Within rev-vdW-DF2, ZrSiCSn (P3m1) (on the lattice of GeSiCSn) is found to have a mean distance to the nearest neighbour of 2.224 Å and a mean distance from the Zr site to its first shell of neighbours of 3.035 Å.
Cr1 Mo1 N2 (P3m1) (on the lattice of WMoN2) was studied in PBE, where its magnetic moment equals 0.48 μB per atom.
Within PBEsol, C3 Si2 Ta1 (P3m1) (+1.5% uniaxial strain along [0001]) is found to have a volume of 11.7 Å³ per atom.
Within PBEsol, Ba2 Cu1 Se6 Te1 (I4/m) (at 0.5 GPa) is found to have a density of states within about 0.2 eV of the Fermi level of 0.242 states/eV per atom.